Computed values

compound	space group	case	functional	remark	result
reaction Al(C2H5)3* → Al(C2H5)2* + C2H5* on Al/Ni-terminated NiAl(110) precovered with 6.4 CO per nm²	-	periodic surface cell of 0.94 square nanometres	harmonic transition-state theory on RPBE//rev-vdW-DF2	the saddle has no imaginary mode on a rigid slab; may be too fast, as any rise to the separated fragments isn't counted; the reactant is unbound in this method, so this means little	log10 of the forward rate constant in s⁻¹ (200 °C) -2.9; log10 of the forward rate constant in s⁻¹ (300 °C) -0.5; log10 of the forward rate constant in s⁻¹ (400 °C) 1.1
indium gallium oxide (amorphous, 2 In per 1 Ga)	-	In atom (bonded to 6 O; 3.56 Å from the defect) at interstitial H (charge -1; as H on metal; nearest metals In at 1.8 Å, In at 2.2 Å, In at 2.5 Å, In at 3.0 Å and In at 3.2 Å)	r²SCAN	such values missed their lab check, which had only other elements; a learned potential made the glass; usually not the lowest form at this charge; includes a lasting rearrangement of the glass	quadrupole coupling C_Q of ¹¹⁵In -397 MHz; field-gradient asymmetry η 0.69
3C-carborundum	F-43m	substitutional vanadium on the Si site, defect charge +1, concentration 1e20 cm⁻³, carrier-phonon scattering not included	r2SCAN + T-matrix and Boltzmann transport	this method missed its lab check on dopants that give free carriers; the defect's scattering is probably a little low; may not be converged in the phonon mesh	lattice thermal conductivity at 200 K 450 W/(m K); lattice thermal conductivity at 400 K 217 W/(m K); lattice thermal conductivity at 600 K 148 W/(m K)
germanium-doped Hf<sub>0.5</sub>Zr<sub>0.5</sub>O<sub>2</sub>, monoclinic P21/c polymorph, 6.25% cation-site doping	-	epitaxial constraint: polar phase (001), biaxial strain +1%, orientation of lowest energy for this phase, 1 SQS, Hf<sub>15</sub>Zr<sub>15</sub>Ge<sub>2</sub>O<sub>64</sub>	HSE06 on r2SCAN+rVV10 geometries	not checked against measurements	calculated band gap (counting any defect levels) 5.3 eV
InGaZnO<sub>4</sub> in a low-density amorphous state at 5.53 g/cm³	-	O atom (bonded to 3 Ga; 2.82 Å from the defect) at an O vacancy holding one H (charge -1; as H on metal; the missing O was bonded to 3 In and 1 Ga; nearest metals Ga at 1.9 Å, In at 2.6 Å, In at 2.7 Å, In at 3.1 Å and Ga at 3.2 Å)	r²SCAN	not checked against measurements; a learned potential made the glass; metals trap two of the electrons, and in HSE06 such forms are almost never as stable as charge +1; includes a lasting rearrangement of the glass; without the cell's charged background, about 0.2 eV higher per unit of positive charge; with the core hole its sign may differ	initial-state O 1s binding-energy shift (relative to its element's mean in the defect-free film) 0.22 eV; initial-state O 1s binding-energy shift (relative to the same atom without the defect) 0.07 eV
the gas-phase dissociation SiMe2Et → SiMe2 + C2H5	-	-	ωB97M-V//ωB97X-D3(BJ)	not checked against measurements	bond dissociation energy at 0 K 2.38 eV
amorphous indium gallium zinc oxide with an atomic ratio of In:Ga:Zn = 4:2:3	-	O atom (of a hydroxyl; neighbours Ga at 2.11 Å (which has 6 O), In at 2.18 Å (6 O), In at 2.51 Å (6 O); H at 1.008 Å; 1.01 Å from the defect) at interstitial H (charge +1; as a hydroxyl; nearest metals Ga at 2.5 Å, In at 2.5 Å, In at 2.6 Å, Ga at 2.7 Å and In at 2.8 Å)	r2SCAN ΔSCF	a learned potential made the glass; without the cell's charged background, about 0.2 eV higher per unit of positive charge	core-level O 1s binding-energy shift (relative to its element's mean in the defect-free film) 0.95 eV
cleavage of the Si–N bond by HF in water for the Si(NH<sub>2</sub>)<sub>3</sub>-N(CH<sub>3</sub>)<sub>2</sub> cluster model of SiCN	-	explicit solvation by 3 further H2O, 1 mol dm⁻³ etchant, by an associative mechanism	ωB97M-V/SMD//B3LYP-D4	this method missed its lab check; ωB97M-V's Si-N barriers are far below those from measured etch rates	gas-phase electronic part of the Gibbs energy barrier at 25 °C 16.7 kJ/mol; continuum solvation part of the Gibbs energy barrier at 25 °C -1.5 kJ/mol; zero-point part of the Gibbs energy barrier at 25 °C 4.2 kJ/mol; thermal enthalpy part of the Gibbs energy barrier at 25 °C -3.3 kJ/mol; entropic (-TΔS) part of the Gibbs energy barrier at 25 °C 7.3 kJ/mol
polar orthorhombic (Pca21) ZrO2 with Ge on 6.25% of the cation sites	-	clamped to the polar phase's (001) plane at -2% biaxial strain, in its own lowest orientation, one quasi-random Zr30Ge2O64 cell	r²SCAN	not checked against measurements	shortest edge of the pseudocubic cell 4.952 Å; middle edge of the pseudocubic cell 5.212 Å; longest edge of the pseudocubic cell 5.328 Å
gas-phase reaction Al(C2H5)F2 → AlF2 + C2H5	-	-	r2SCAN-D4//PBE0-D3(BJ)	not checked against measurements	reaction enthalpy at 298 K 300.9 kJ/mol
a-HfO<sub>2</sub> with a surface OH coverage of 6.7 per nm²	-	bis(cyclopentadienyl)dimethylhafnium adsorbed on a full inhibitor layer of acetylacetone (enol) (bound by Hacac + OH* → C5H7O2* + H2O; 3.3 per nm²), less one molecule per cell,, 1.19 nm² periodic slab model	transition-state theory on optB88-vdW//r2SCAN+rVV10	not checked against measurements; one patch of a glass that a learned potential made; with estimated vibrations	Arrhenius activation energy of molecular desorption (250 °C) 0.69 eV; log10 of the rate constant of molecular desorption in s⁻¹ (150 °C) 9.6; log10 of the rate constant of molecular desorption in s⁻¹ (250 °C) 11.2; log10 of the rate constant of molecular desorption in s⁻¹ (350 °C) 12.2
near-interface Si vacancy in a pseudomorphic Si<sub>0.5</sub>Ge<sub>0.5</sub>/Si(001) heterostructure	-	0.7 Å into the Si from interface 1, at a site bonded to 1 Ge + 3 Si, Fermi level at the VBM of Si0.5Ge0.5, against Si	HSE	one site in one model; not checked against measurements	formation energy (charge +2) 4.55 eV; formation energy (charge +1) 4.14 eV